DFT results

Within DFT (r2SCAN), intermetallic MgPd2Tl (Fm-3m, No. 225) is found to have a bulk modulus of 115 GPa.